DFT results

PBE+D3(BJ) predicts that Mo2S2SeTe in P3m1 (+2% uniaxial strain along [0001]) has a V/N of 19.7 Å3/atom.